Q: What does LAK on r2SCAN geometries give for an O atom (bonded to 1 In and 3 Zn; 3.88 Å from the defect) at two interstitial H from a split H2 (charge 0; as one H on metal and a hydroxyl; the metals nearest to either H are Zn at 1.6 Å, Zn at 2.4 Å, Zn at 2.4 Å, Zn at 2.5 Å and In at 2.6 Å) in amorphous indium zinc oxide with an atomic In:Zn ratio of 1:2 (remark: such values missed their lab check; a learned potential made the glass)?
A: The ¹⁷O NMR quadrupolar coupling parameter C_Q is -2.86 MHz.

Q: What does RPBE//rev-vdW-DF2 give for H2O2(ad) → 2 OH(ad) on Rh(111) (CO precoverage: 9.9 nm⁻²) (1.01 nm² cell) (remark: the reactant is unbound in this method, so this means little)?
A: The Ea from the adsorbed reactant is 0.31 eV.

Q: What does HSE06 give for C_O with added H near the a-HfO2/a-InGaZn4O7 interface (0.2 Å into the amorphous HfO2 from interface 1) (remark: one site in one model; one charge is only metastable; the glass itself may hold the carrier; the passivant doesn't stay bonded at the defect; includes a wider rearrangement of the stack; this method missed its lab check)?
A: The +5/+1 CTL referenced to the VBM of amorphous InGaZn4O7 is 2.97 eV and the +3/+2 CTL referenced to the VBM of amorphous InGaZn4O7 is 3.25 eV.

Q: What does HSE06 give for the O interstitial near the SiO2/4H-SiC(1-100) interface (1.8 Å into the 4H-SiC from interface 2, bonded to 1 C + 1 Si at charge +2, bonded to 3 Si at charge -2) (remark: one site in one model; a metastable level; includes a wider rearrangement of the stack; this method missed its lab check)?
A: The thermodynamic transition level ε(-1/-2) relative to the 4H-SiC valence band maximum is 2.00 eV, the -1/-2 transition level below the CBM of 4H-SiC is 1.13 eV, the -1/-2 CTL referenced to the VBM of amorphous SiO2 is 4.50 eV and the EC − Et (-1/-2, a-SiO2) is 2.97 eV.